First-principles data

RPBE//rev-vdW-DF2 gives the Ru(CO)3* fragmentation step giving Ru(CO)2* + CO* on a RuAl(110) slab with an Al/Ru mixed termination (remark: this method puts whole depositions too far uphill) a Δ_rE for separately adsorbed species of -0.45 eV.
HSE06 hybrid DFT gives a Ca-on-Ta substitution (Ca_Ta) in ferroelectric TaLiO3 (remark: this charge state isn't settled) a shortest Ca–O bond length, q = +3 of 2.14 Å, a Ca off-site displacement, q = +3 of 0.21 Å, a shortest Ca–O bond length, q = +1 of 2.19 Å, a Ca off-site displacement, q = +1 of 0.09 Å, a shortest Ca–O bond length, q = -3 of 2.18 Å and a Ca off-site displacement, q = -3 of 0.03 Å.